bromellite (BeO), Li dopant on a Be site, in the q = -1 charge state | r2SCAN meta-GGA | on-site force constant of Li (softest direction) 9.4 eV/Å² | on-site force constant of Li (intermediate direction) 10.9 eV/Å² | on-site force constant of Li (stiffest direction) 10.9 eV/Å²
gaseous cod, name: 1,5-cyclooctadiene | B2GP-PLYP-D3(BJ)//ωB97X-D3(BJ) | vertical ionization energy 9.01 eV | adiabatic ionization energy 8.52 eV
non-crystalline In–Ga–Zn oxide with [In]:[Ga]:[Zn] = 5:1:3, O atom (bonded to 3 In and 1 Zn; 3.34 Å from the defect) at an O vacancy (charge +2; the missing O was bonded to 3 In and 1 Zn; nearest metals In at 2.3 Å, In at 2.7 Å, Zn at 2.7 Å, In at 2.8 Å and In at 3.4 Å) | LAK on r²SCAN geometries (remark: such values missed their lab check; a learned potential made the glass; includes a lasting rearrangement of the glass) | quadrupole coupling C_Q of ¹⁷O -2.71 MHz
α-cristobalite SiO2(101) with 4.9 single silanols per nm², Al atom (in C4H10AlO4; bonded to O and C, and to 2 O of the surface) of the adsorbed product of the step O-AlMe(OiPr)* + O3 → O-AlMe(OCMe2-OOOH)* (earlier: AlMe2(OiPr) monomer binds at O-H and loses Me as CH4), coverage 0.61 per nm² | PBEsol ΔSCF on r²SCAN+rVV10 geometries (remark: not checked against measurements; the product may have lower forms) | core-level Al 2p3/2 binding-energy shift (relative to Al bonded to O and 2 C in gaseous AlMe2(OiPr)) 0.02 eV
H-covered Si(001)-2×1, with one Ge atom just under the site, reaction GeH4(g) + H* → GeH3* + H2(g) (exchange with a surface group; the molecule's Ge atom gives one of its own H atoms to the leaving group, and takes the surface's) at a surface Si atom, 2.36 nm² simulation cell | transition-state theory on RPBE//r²SCAN+rVV10 (remark: not checked against measurements; a lower path may exist) | log10 of the rate of crossing the barrier in s⁻¹ (from the gas at 1 Torr, per free site, 400 °C) -11.5 | log10 of the rate of crossing the barrier in s⁻¹ (from the gas at 1 Torr, per free site, 600 °C) -7.6 | log10 of the rate of crossing the barrier in s⁻¹ (from the gas at 1 Torr, per free site, 800 °C) -5.2 | log10 of the rate of crossing the barrier in s⁻¹ (from the gas at 1 Torr, per free site, 1000 °C) -3.5
baddeleyite-type HfO<sub>2</sub>, Ir dopant on a Hf site, total magnetic moment 0 μB for q = +1 and 1 μB for q = 0 | r²SCAN + one-dimensional multiphonon theory with HSE06 coupling (remark: the spin is unsure; a lower electronic state was found; from an extrapolated curve; other routes probably dominate; such values missed their lab check badly, and real capture can be far faster) | direct multiphonon capture cross-section at 300 K (electron capture at charge +1) 2.4e-24 cm²
AlClI2 adsorbed on Al-terminated θ-CuAl2(001) | RPBE//rev-vdW-DF2 (remark: the same calculation in rev-vdW-DF2 missed its lab check on binding energies) | harmonic free energy of adsorption at 10 Pa (200 °C) 0.04 eV | harmonic free energy of adsorption at 10 Pa (300 °C) 0.31 eV | harmonic free energy of adsorption at 10 Pa (400 °C) 0.57 eV
bare (0001) face of ruthenium, reaction Hf(NMe2)4 → Hf(NMe2)3* + NMe2* (Hf(NMe2)4 = tetrakis(dimethylamido)hafnium) at a full inhibitor layer of butanal (bound by butanal → C4H7O* + ½ H2; 3.8 per nm²), less one molecule per cell,, 1.57 nm² periodic slab model | r²SCAN+rVV10 (remark: the inhibitors move aside, over an unknown barrier) | reacting Hf-N distance at the transition state 3.38 Å | reacting Hf-Ru distance at the transition state 4.35 Å | reacting N-Ru distance at the transition state 2.92 Å